{"formula": "Si(100)-(2×1), with one H on each dimer atom", "case": "reaction Si-H* + Sb(OEt)3 → Si-Sb(OEt)2* + EtOH (ligand exchange on a hydrogen-ended surface), 1.18 nm² cell", "xc": "ωB97M-V//r²SCAN+rVV10", "remark": "not checked against measurements; includes a rearrangement after desorption", "desorption energy E_des (gaseous product) [eV]": -0.53}
{"formula": "MgAl2O4 spinel", "sg": "Fd-3m", "case": "Zn on Al's site, with the pure elements as reservoirs", "xc": "r²SCAN with HSE06 band edges", "remark": "not checked against measurements", "defect formation energy with EF halfway between the VBM and CBM [eV]": 4.74, "stable charge state q at midgap EF [e]": -1}
{"formula": "HfZrO4", "sg": "No. 7", "case": "C atom occupying an O lattice site complexed with a F atom occupying an O lattice site (C(O)–F(O)), polar orthorhombic phase, Hf and Zr in alternate (001) planes, charge 0, spin 1/2, on the O site with 1 Hf and 2 Zr at a mean 2.11 Å and the O site with 2 Hf and 2 Zr at a mean 2.19 Å, about C1 symmetry, nucleus: Hf with 6 O at 2.07 to 2.31 Å and 1 C at 2.26 Å, 2.26 Å from the atom with the most spin", "xc": "PBEsol on HSE06 geometries", "remark": "this charge is never the stable one", "Voronoi spin population of the atom [electrons]": 0.041}
{"formula": "Si2N2O", "sg": "Cmc21", "case": "Al on Si's site next to F on O's site, charge -1, spin 1/2, about C1 symmetry, nucleus: Si with 3 N at 1.75 to 1.78 Å and 1 F at 1.93 Å, with the most spin", "xc": "PBEsol on HSE06 geometries", "remark": "this charge is never the stable one", "Voronoi spin population of the atom [electrons]": 0.409}